At the DFT (r2SCAN) level, CdS (F-43m, no. 216) ([111] tensile deformation with full transverse and shear relaxation) shows a volume change (at 15% tensile strain) of 7.2 %, a volume change (at 16.7% tensile strain) of 8.7 %, a volume change (at 17.5% tensile strain) of 9.7 %, a volume change (at 18.1% tensile strain) of 10.5 %, a volume change (at 18.8% tensile strain) of 11.4 % and a volume change (at 20% tensile strain) of 13.9 %. At the DFT (r2SCAN) level, an ordered alloy with Pt substituting for 1 of 16 Mo atoms in Mo (Im-3m, no. 229) (charge-neutral Mo15Pt cell with Pm-3m symmetry, uniaxial tensile loading along [100], all other stress components relaxed to zero) shows a volume change (at 1% tensile strain) of 0.4 %, a volume change (at 2.5% tensile strain) of 1.0 %, a volume change (at 5% tensile strain) of 2.0 %, a volume change (at 7.5% tensile strain) of 2.9 %, a volume change (at 10% tensile strain) of 3.6 % and a volume change (at 11.2% tensile strain) of 3.8 %. According to DFT (r2SCAN), InAs (F-43m, no. 216) ([210] tensile deformation with full transverse and shear relaxation) has a volume change (at 26.2% tensile strain) of 3.1 % and a volume change (at 27.5% tensile strain) of 0.0 %. According to DFT (r2SCAN), NiSi2 (Fm-3m, no. 225) (fluorite structure, uniaxial tension along [100], all other stress components relaxed) (remark: past the first instability in r2SCAN) has a volume change (at 55% tensile strain) of 23.9 %, a volume change (at 57.5% tensile strain) of 25.4 %, a volume change (at 60% tensile strain) of 27.2 %, a volume change (at 62.5% tensile strain) of 28.8 %, a volume change (at 65% tensile strain) of 30.5 % and a volume change (at 67.5% tensile strain) of 32.2 %.